| compound | symmetry | system | method | remark | result |
|---|---|---|---|---|---|
| C$_6$H$_{10}$Cu$_2$N$_{20}$ | P2$_1$/c | (010) face, terminated by H over NH$_2$ | r²SCAN+rVV10 | - | moment within spheres of topmost atoms (Cu) 0.55 μB |
| Ag$_4$CdSi$_2$S$_7$ | Cc | point defect $\mathrm{Co_{Cd}}$, in the growth that favours it most | r²SCAN with HSE06 band edges | further charges may be stable | formation energy with Fermi level in mid gap 0.13 eV |
| CaGa$_4$O$_7$ | C2/c | (111) face, terminated by O over Ca, Ga and O, from the bulk band edges | HSE06 | - | ionization energy 7.58 eV |
| Sr$_4$Hf$_{2.714}$Ti$_{0.286}$O$_{10}$ | I4/mmm | chemically disordered alloy | HSE06 | - | calculated band gap with spin-orbit coupling 4.73 eV; calculated least direct gap 4.96 eV; calculated gap bowing 4.10 eV |
| AgSnO(PO4) | C2/c | (130) surface, ending in 2 O over 2 O and O, from the bulk band edges | r²SCAN | - | ionization energy 6.57 eV |
| Ta$_4$Rh$_5$Sb$_5$ | I-4 | (110) face, terminated by a half-occupied layer of Sb over Rh, from the bulk band edges | HSE06 | - | electron affinity 3.37 eV |
| SbP$_2$O$_6$ | Cmcm | (110) face, terminated by O over P | r²SCAN | - | tensile surface stress averaged over directions -0.5 N/m |
| Zn4V2O9 | P21 | V vacancy, site 2a at 0.14 0.17 0.0, in the growth that favours it most | r²SCAN with HSE06 band edges | further charges may be stable | formation energy with Fermi level in mid gap 5.76 eV |
| BaMg5Bi4 | P-3m1 | Mg vacancy, site 1b at 0 0 0.5 | r²SCAN+rVV10 with HSE06 band edges | - | transition level above valence band (0/-1) 0.01 eV; transition level below conduction band (0/-1) 0.58 eV; transition level above valence band (-1/-2) 0.03 eV; transition level below conduction band (-1/-2) 0.56 eV |
| Co$_7$Ni | Fm-3m | (100) face, terminated by Co$_3$Ni over 4 Co | r²SCAN | - | work function 4.56 eV |
| Te2O3F2 | P-1 | N on O's site, site 2i at 0.39 0.15 0.07 | r²SCAN+rVV10 with HSE06 band edges | further charges may be stable | transition level above valence band (+1/0) 1.19 eV; transition level below conduction band (+1/0) 3.47 eV; transition level above valence band (0/-1) 1.48 eV; transition level below conduction band (0/-1) 3.18 eV |
| rock-salt SnS | Fm-3m | (100) surface, ending in SnS over SnS | r²SCAN | - | surface energy 0.14 J/m² |